First-principles data

When Cd3CS (space group Pmmm) is calculated with SevenNet-l3i5 (machine-learned potential), the modulus of rigidity (Hill average) is 10.98 GPa, the Young's modulus E in the Hill approximation is 30.92 GPa, the VRH Poisson's ratio is 0.407, the polycrystalline longitudinal sound velocity is 3.436 km/s, the transverse elastic wave velocity in the polycrystal is 1.359 km/s and the elastic-constant Debye temperature TD is 165.4 K.

When CuAl2-type chromium diantimonide (spins alternating (100) planes) is calculated with revTPSS (remark: doubtful: it includes the strain energy of another functional's geometry), the energy difference ΔE relative to the ferromagnetically initialised solution is 58.11 meV per Cr atom.

We ran DFT (PBE) on PbSi3Ge4 (space group Amm2) and found that its volume per atom is 24 Å³ per atom.

When Mg4PbSiO8 (space group F-43m) is calculated with HSE06@PBE, the calculated VBM–CBM gap is 3.4 eV.

When Li8VO6 (space group R-3) is calculated with DFT (r2SCAN), the maximum site-projected spin moment is 1.014 μ_B.

We ran DFT (LDA) on ordered W0.5Mo0.5STe (space group P-6m2) and found that its lowest zone-center optical phonon frequency (negative if imaginary) is 34.70 cm⁻¹.

When B20 CoSi (space group P213) is calculated with GFN1-xTB (tight binding), the lowest zone-center optical phonon frequency (negative if imaginary) is 166.8 cm⁻¹.

When calcium oxide is calculated with DFT (PBE), the harmonic mean of the directional hole effective masses is 0.856 m_0.

When HfZrSnS6 (space group P3m1) (+1.5% biaxial strain in the (0001) plane) is calculated with HSE06@PBE, the calculated Eg^dir is 2.586 eV.

We ran r2SCAN+D3(BJ) on Mo2Se3Te (space group Imm2) (+3% biaxial strain in the (010) plane) and found that its harmonic mean of the directional hole effective masses is 0.855 m_0, its E_strain is 22.78 meV per atom and its avg. in-plane stress (+ = tension) is 5.495 GPa.

When ordered Ga0.5Al0.5As (space group Cm) (+1.5% uniaxial strain along [100], other dimensions held) is calculated with DFT (LDA), the calculated VBM–CBM gap is 0.8 eV.

We ran DFT (PBEsol) on Cs3AuTe (space group P63/mmc) (at 2 GPa) and found that its calculated Eg^dir is 1.386 eV.

We ran GW (G0W0@PBE) on Al3As2Sb (space group P3m1) and found that its calculated VBM–CBM gap is 1.3 eV.

We ran HSE06@PBE on SnSi5C6 (space group P3m1) and found that its calculated VBM–CBM gap is 1.6 eV.

We ran DFT (PBEsol) on tetragonal perovskite barium titanate (+1.5% biaxial strain in the (100) plane, other dimensions held) and found that its E_strain is 5.157 meV per atom and its avg. in-plane stress (+ = tension) is 4.143 GPa.

We ran r2SCAN+rVV10 on AlB5N3P3 (space group Amm2) (at 3 GPa) and found that its calculated VBM–CBM gap is 0.0 eV.